When Be₃Ru [Fm3̄m] is calculated with r2SCAN, the computed bandgap energy is 0.00 eV.
We ran HSE06 on AuCl [P4₂/ncm] and found that its computed bandgap energy is 2.97 eV.
We ran HSE06 on PdSeS [P2₁] and found that its computed bandgap energy is 1.35 eV. In the lab, PdSeS (PdS2 type) shows a band gap of 0.65 eV.
When Sc₂O₂S [P6₃/mmc] is calculated with GW (G₀W₀@r²SCAN), the computed bandgap energy is 3.88 eV.
When AuAsTe [Pca2₁] is calculated with optB88-vdW, the computed bandgap energy is 0.33 eV.
When TaAlP₂N₆ [C2/c] is calculated with HSE06, the computed bandgap energy is 2.72 eV.
We ran r²SCAN+U+rVV10 on Fe₂Cs₃I₂Cl₇ [C2/m] and found that its computed bandgap energy is 0.94 eV.
We ran r²SCAN+rVV10 on Ba₃P₂S₈ [C2/c] and found that its computed bandgap energy is 2.32 eV.
When PdBeF₆ [P4/n] is calculated with HSE06, the computed bandgap energy is 2.67 eV.
When Ga₃Ta [I4/mmm] is calculated with r2SCAN, the computed bandgap energy is 0.00 eV.
When AgCsTe [Cmcm] is calculated with HSE06, the computed bandgap energy is 2.47 eV.
When Au₂O₃ [Fdd2] is calculated with HSE06, the computed bandgap energy is 2.54 eV.
We ran r²SCAN+U on MoP₂O₈ [C2] and found that its computed bandgap energy is 3.59 eV.
When MgO₄H₂ [P2₁/c] (nonmagnetic calculation) is calculated with r2SCAN, the computed bandgap energy is 3.80 eV.
When AuAgF₆ [P4₂/mcm] is calculated with HSE06, the computed bandgap energy is 1.54 eV.
When anti-Ruddlesden-Popper Sr₄Sb₂O [I4/mmm] is calculated with HSE06, the computed bandgap energy is 1.54 eV.